Task: estimate the r2SCAN+rVV10 result for a configurationally random alloy of ZnSnSb1.25P0.75 (space group I-42d).
Answer: ⟨dNN(Zn–Sb)⟩ 2.62 Å, ⟨dNN(Zn–P)⟩ 2.41 Å, ⟨dNN(Sn–Sb)⟩ 2.79 Å and ⟨dNN(Sn–P)⟩ 2.57 Å

Task: estimate the DFT (r2SCAN) result for a random alloy of LaGdO3 (space group Ia-3).
Answer: ⟨dNN(La–O)⟩ 2.43 Å and ⟨dNN(Gd–O)⟩ 2.34 Å